Calculated properties

| Crystal | Symmetry | Theory | Remark | Intrinsic resistivity at 300 K [uOhm cm] |
|---|---|---|---|---|
| Zr3CN2 | P-62m | PBEsol | - | 72 |
| tetragonal Pd2NiSn | P4/mmm, tetragonal | PBEsol | doubtful | 53 |
| tetragonal KCu2As2 | I4/mmm, tetragonal | PBEsol | - | 20 |
| tetragonal Mg2AuSn | P4/mmm, tetragonal | r²SCAN | - | 9 |